{"compound": "6-atom Mg cluster supported on α-cristobalite SiO2(101) with a single-silanol density of 4.9 nm⁻²", "system": "unreacted with the surface", "method": "HSE06+D3(BJ)//r2SCAN+rVV10", "remark": "the same calculation in r2SCAN+rVV10 missed its lab check; may include a change of the surface itself; the flat form isn't level", "ΔE(upright or heaped − flat-lying) [eV]": -0.75}
{"compound": "a 3-atom Mn cluster on TiN(111), with a full layer of O in the places of the next N", "system": "unreacted with the surface", "method": "RPBE", "remark": "the same calculation in r2SCAN+rVV10 missed its lab check; an idealized termination", "ΔE(upright or heaped − flat-lying) [eV]": 0.17}
{"compound": "zinc cluster containing 4 atoms, supported on copper(111)", "system": "unreacted with the surface", "method": "RPBE", "remark": "the same calculation in r2SCAN+rVV10 missed its lab check; a larger cell may hold a lower, longer shape", "ΔE(upright or heaped − flat-lying) [eV]": 0.12}
{"compound": "Mg_2 on hydroxylated α-Al2O3(0001) (15.3 bridging OH nm⁻²)", "system": "unreacted with the surface", "method": "r2SCAN+rVV10", "remark": "this method missed its lab check; the flat form isn't level", "ΔE(upright or heaped − flat-lying) [eV]": -0.02}
{"compound": "clean W-terminated WC(0001) surface with an adsorbed Fe_6 cluster", "system": "unreacted with the surface", "method": "RPBE", "remark": "the same calculation in r2SCAN+rVV10 missed its lab check; a larger cell may hold a lower, longer shape; its magnetic state differs between methods", "ΔE(upright or heaped − flat-lying) [eV]": 1.17}
{"compound": "Re_4 cluster supported on bare rutile TiO2(110)", "system": "unreacted with the surface", "method": "GGA-PBEsol", "remark": "the same calculation in r2SCAN+rVV10 missed its lab check; rests on an intact structure that is metastable against reacting with the surface; depends on the slab's thickness", "ΔE(upright or heaped − flat-lying) [eV]": -0.18}
{"compound": "tantalum cluster containing 4 atoms, supported on platinum(111)", "system": "unreacted with the surface", "method": "GGA-PBEsol", "remark": "the same calculation in r2SCAN+rVV10 missed its lab check; rests on an intact structure that is metastable against reacting with the surface", "ΔE(upright or heaped − flat-lying) [eV]": 1.23}
{"compound": "a 6-atom Ni cluster on hydroxylated monoclinic HfO2(-111), with 2.3 terminal OH and 2.3 bridging OH per nm²", "system": "unreacted with the surface", "method": "GGA-PBEsol", "remark": "the same calculation in r2SCAN+rVV10 missed its lab check", "ΔE(upright or heaped − flat-lying) [eV]": -0.89}
{"compound": "palladium cluster containing 4 atoms, supported on silver(111)", "system": "unreacted with the surface", "method": "RPBE", "remark": "the same calculation in r2SCAN+rVV10 missed its lab check; rests on an intact structure that is metastable against reacting with the surface", "ΔE(upright or heaped − flat-lying) [eV]": 0.74}
{"compound": "Zn6 cluster adsorbed on clean TaC(100)", "system": "unreacted with the surface", "method": "RPBE", "remark": "the same calculation in r2SCAN+rVV10 missed its lab check; a larger cell may hold a lower, longer shape", "ΔE(upright or heaped − flat-lying) [eV]": 0.15}
{"compound": "cluster of 6 Zn atoms on freestanding single-layer MoS2 with one S vacancy per 16 top-layer S sites", "system": "unreacted with the surface", "method": "r2SCAN+rVV10", "remark": "this method missed its lab check; only one of the forms has an atom in the vacancy; a larger cell may hold a lower, longer shape", "ΔE(upright or heaped − flat-lying) [eV]": -1.21}
{"compound": "a 4-atom Ti cluster on bare RuAl(110)", "system": "unreacted with the surface", "method": "RPBE", "remark": "the same calculation in r2SCAN+rVV10 missed its lab check", "ΔE(upright or heaped − flat-lying) [eV]": 2.57}
{"compound": "a 2-atom Bi cluster on monolayer MoTe2", "system": "unreacted with the surface", "method": "r2SCAN+rVV10", "remark": "this method missed its lab check", "ΔE(upright or heaped − flat-lying) [eV]": 0.10}
{"compound": "a 6-atom Pd cluster on Rh(111)", "system": "unreacted with the surface", "method": "GGA-PBEsol", "remark": "the same calculation in r2SCAN+rVV10 missed its lab check; a larger cell may hold a lower, longer shape", "ΔE(upright or heaped − flat-lying) [eV]": 1.16}
{"compound": "In_4/θ-TaN(0001) with 1 ML NH occupying the next N sites", "system": "unreacted with the surface", "method": "GGA-PBEsol", "remark": "the same calculation in r2SCAN+rVV10 missed its lab check; an idealized termination", "ΔE(upright or heaped − flat-lying) [eV]": -0.01}
{"compound": "cluster of 5 In atoms on the clean β-Mo2N(001) surface", "system": "unreacted with the surface", "method": "r2SCAN+rVV10", "remark": "this method missed its lab check; the slab's magnetism may be an artefact", "ΔE(upright or heaped − flat-lying) [eV]": 0.60}
{"compound": "a 6-atom Zn cluster on Al(111)", "system": "unreacted with the surface", "method": "RPBE", "remark": "the same calculation in r2SCAN+rVV10 missed its lab check; a larger cell may hold a lower, longer shape", "ΔE(upright or heaped − flat-lying) [eV]": 0.14}
{"compound": "5-atom manganese cluster supported on monolayer HfS2 in the 1T phase", "system": "unreacted with the surface", "method": "r2SCAN+rVV10", "remark": "this method missed its lab check; the flat form isn't level", "ΔE(upright or heaped − flat-lying) [eV]": -0.28}
{"compound": "Zn_6 supported on the 0.5 ML (2×1) phase of O chemisorbed in the threefold hollows of Mo(110)", "system": "unreacted with the surface", "method": "r2SCAN+rVV10", "remark": "this method missed its lab check; a larger cell may hold a lower, longer shape; the flat form isn't level", "ΔE(upright or heaped − flat-lying) [eV]": 0.16}
{"compound": "a 3-atom Ta cluster on monolayer MoSe2", "system": "unreacted with the surface", "method": "rev-vdW-DF2", "remark": "the same calculation in r2SCAN+rVV10 missed its lab check; rests on an intact structure that is metastable against reacting with the surface", "ΔE(upright or heaped − flat-lying) [eV]": 1.00}
{"compound": "cluster of 4 Bi atoms on pristine, unpassivated wurtzite ZnO(10-10)", "system": "unreacted with the surface", "method": "GGA-PBEsol", "remark": "the same calculation in r2SCAN+rVV10 missed its lab check", "ΔE(upright or heaped − flat-lying) [eV]": -0.07}
{"compound": "Mg4 cluster adsorbed on clean MgO(100)", "system": "unreacted with the surface", "method": "r2SCAN+rVV10", "remark": "this method missed its lab check; a larger cell may hold a lower, longer shape", "ΔE(upright or heaped − flat-lying) [eV]": -0.12}
{"compound": "zinc cluster containing 6 atoms, supported on iridium(111)", "system": "unreacted with the surface", "method": "GGA-PBEsol", "remark": "the same calculation in r2SCAN+rVV10 missed its lab check", "ΔE(upright or heaped − flat-lying) [eV]": 0.87}
{"compound": "Rh5 cluster adsorbed on clean IrO2(110)", "system": "unreacted with the surface", "method": "r2SCAN+rVV10", "remark": "this method missed its lab check; the thin slab distorts", "ΔE(upright or heaped − flat-lying) [eV]": -0.60}